DFT results

* NbTa4C5, (001) film, ~9 Å thick, outermost Ta replaced by V: HISS work function 4.09 eV
* PtAg, (110) film, about 8 Å thick ({100} on the underlying cubic axes), with Au for the outermost Ag: HSE06 work function 5.31 eV
* Al5Pd2Zr (I4/mmm, tetragonal), (100)-oriented surface, 8.2 Å thick layer: PBEsol work function 4.54 eV
* Nb5Ta6 (C2/m, monoclinic), (100)-oriented surface, 5.9 Å thick layer: r2SCAN+rVV10 work function 3.65 eV
* Sn3Ni2 (P6_3/mmc, hexagonal), (0001)-oriented surface, 12.4 Å thick layer: r²SCAN work function 4.02 eV
* ZrGe (Cmcm, orthorhombic), (010)-oriented surface, 20.1 Å thick layer: vdW-DF-cx work function 3.21 eV
* Sn4Ni2Pd (C2/m, monoclinic), (001)-oriented surface, 10.1 Å thick layer: PBEsol work function 4.36 eV
* MoW2Ta (Fm-3m, cubic), (110)-oriented surface, 9.0 Å thick layer: HSE03+SOC work function 4.75 eV
* BaNiO2 (Cmcm), (100) surface, 8.4 Å film: PBEsol work function 3.55 eV
* InSiTe3, Ga at the Si position (Ga_Si) in a sheet, 1 of 6 replaced: PBEsol (remark: doubtful) work function 5.28 eV
* Al2CuNi (Fm-3m, cubic), (110)-oriented surface, 10.3 Å thick layer: PBEsol work function 4.73 eV
* CoTi, (001) film, ~8 Å thick, outermost Co replaced by Ni: HSE06 work function 4.26 eV
* IrYCa (F-43m, cubic), (110)-oriented surface, 11.9 Å thick layer: PBEsol work function 3.12 eV
* InZnSr4, (110) film, ~8 Å thick, outermost In replaced by Cd: optB88-vdW work function 2.83 eV
* Ni2Pt6Nb (C2/m, monoclinic), (001)-oriented surface, 11.5 Å thick layer: WC work function 4.99 eV
* InVF3 (C2/m, monoclinic), (010)-oriented surface, 8.0 Å thick layer: r2SCAN+D3(BJ)-ATM (remark: doubtful) work function 3.87 eV
* Ni3V (P6_3/mmc, hexagonal), (10-10)-oriented surface, 8.5 Å thick layer: PBEsol work function 4.85 eV
* IrBaAs2 (Cmcm, orthorhombic), (001)-oriented surface, 11.3 Å thick layer: HSE06 work function 3.34 eV
* Nb3AsP2 (Fdd2, orthorhombic), (010)-oriented surface, 7.1 Å thick layer: BEEF-vdW work function 4.28 eV
* TiZr2HfN4 (P3m1, trigonal), (11-20)-oriented surface, 7.7 Å thick layer: r²SCAN work function 3.87 eV
* Fe3Sn (Pm-3m), (111) surface, 4.3 Å film: PBEsol work function 4.56 eV
* YScPd2 (Fm-3m), (110) surface, 4.8 Å film: vdW-DF3-opt1 work function 3.29 eV
* Ta2RuN3 (P-62m), (10-10) surface, 17.7 Å film: mBEEF work function 4.74 eV
* Sc3Te4 (C2/m), (110) surface, 11.6 Å film: HSE06 work function 3.99 eV
* AlCoTa4 (P4/mcc, tetragonal), (101)-oriented surface, 7.8 Å thick layer: r2SCAN+rVV10 work function 4.43 eV
* Al4Ir3 (R-3m, rhombohedral), (0001)-oriented surface, 13.5 Å thick layer: HSE06 work function 4.56 eV
* AlInPd4La2 (P-3m1, trigonal), (10-10)-oriented surface, 3.9 Å thick layer: r²SCAN (remark: doubtful) work function 3.09 eV
* Pd3Pt (P-6m2, hexagonal), (11-20)-oriented surface, 8.2 Å thick layer: r²SCAN work function 4.90 eV
* Nb2Se, sheet: PBEsol work function 4.00 eV
* Sc4Cu2ZnAl (R-3m), (11-20) surface, 4.6 Å film: PBEsol work function 3.70 eV
* AlPd4Sc5, (101) film, around 10 Å thick, {510} surface in the parent cubic setting, substitutional Rh on the outermost Pd sites: PBEsol work function 3.72 eV
* ZnCoMn2 (P4mm, tetragonal), (110)-oriented surface, 8.0 Å thick layer: PBEsol (remark: doubtful) work function 4.82 eV